At the AK13 level, monoclinic WMo2S4Te2 [Cm] (remark: doubtful) shows a CBM effective mass of 0.91 m_0.
At the r2SCAN meta-GGA level, monoclinic Ag2Hf2NbPO10 [C2] shows a CBM effective mass of 0.51 m_0.
According to rVV10, trigonal SnSc4Se7 [P-3m1] has a CBM effective mass of 3.04 m_0.
At the BEEF-vdW level, tetragonal Mg2CuGaTe4 [I-42m] shows a CBM effective mass of 0.12 m_0.
At the HISS level, rhombohedral LuGaO3 [R-3c] shows a CBM effective mass of 0.39 m_0.
At the GGA-PBEsol level, rhombohedral Cd2HgZnS4 [R3m] shows a CBM effective mass of 0.08 m_0.
According to HSE06 hybrid DFT, Cu2CaGeTe4 [I-42m] has a CBM effective mass of 0.49 m_0.
At the PBEsol+D3(BJ) level, orthorhombic CuAl3Ga2O8 [Imm2] (remark: doubtful: the gap is so narrow that the bands may be inverted) shows a CBM effective mass of 0.37 m_0.
At the DFT-LDA level, trigonal Sc2GaN3 [P-3m1] shows a CBM effective mass of 0.37 m_0.
According to TASK, tetragonal SrGa2SiN4 [I-42m] has a CBM effective mass of 0.24 m_0.
At the r2SCAN meta-GGA level, cubic ZnTiF6 [Fm-3m] (remark: doubtful) shows a CBM effective mass of 7.62 m_0.
According to HSE06+D3(BJ), rhombohedral Sc4SSe3Te2 [R3m] has a CBM effective mass of 0.56 m_0.
According to GGA-PBEsol, tetragonal BeAu2Br4 [I-42m] has a CBM effective mass of 0.21 m_0.
At the r2SCAN meta-GGA level, monoclinic BaCuBiSe3 [P2_1/m] shows a CBM effective mass of 0.31 m_0.
At the GGA-PBEsol level, rhombohedral NaAlTe2 [R-3m] (remark: doubtful: the gap is so narrow that the bands may be inverted) shows a CBM effective mass of 0.28 m_0.
At the r2SCAN meta-GGA level, Mg4HgO5 [C2/m] shows a CBM effective mass of 0.34 m_0.
According to mTASK, orthorhombic Cu2ZnSiSe2Te2 [Fmm2] has a CBM effective mass of 0.26 m_0.
According to TASK, tetragonal Cd4SSe2Te [P-4m2] has a CBM effective mass of 0.15 m_0.
According to r2SCAN meta-GGA, monoclinic Li2Mg2TlGaO6 [C2] has a CBM effective mass of 0.33 m_0.
At the r2SCAN meta-GGA level, half-Heusler VCoSn [F-43m] shows a CBM effective mass of 0.47 m_0.
According to r²SCAN+D4, Ag4C2S5O [P1] has a CBM effective mass of 0.63 m_0.
According to r2SCAN meta-GGA, monoclinic In2Ga4AsP3Sb2 [C2] has a CBM effective mass of 0.05 m_0.
According to r2SCAN meta-GGA, monoclinic BaFeSO [P2_1/m] (remark: doubtful) has a CBM effective mass of 6.59 m_0.
At the r2SCAN meta-GGA level, MgCd2Hg2Se5 [R3m] shows a CBM effective mass of 0.05 m_0.